## Cd3Mg3S4Te2 [P3m1, No. 156], neutral V_Cd (next to 1 S and 3 Te), periodic cell with 48 atoms
MGGAC results
remark: doubtful
total spin magnetic moment of the cell: 0.238 μB
largest single-site spin moment (m_max): 0.033 μB

## Au5Ba2Ga [I4mm, No. 107], (100) surface plane, 16.3 Å thick layer
r2SCAN+SOC results
work function: 3.8 eV